DFT results

Calculations on an O atom (bonded to 2 In, 1 Ga and 1 Zn; 3.93 Å from the defect) at interstitial H (charge -1; as H on metal; nearest metals In at 1.9 Å, In at 1.9 Å, Zn at 2.9 Å, Ga at 3.1 Å and Zn at 3.7 Å) in a-InGaZnO4 (cooling rate 270 K/ps) with HSE06 on r²SCAN geometries (remark: such values missed their lab check; a learned potential made the glass; usually not the lowest form at this charge; the sign means little, as η is near 1) yield a ¹⁷O quadrupole coupling constant (C_Q) of -2.96 MHz.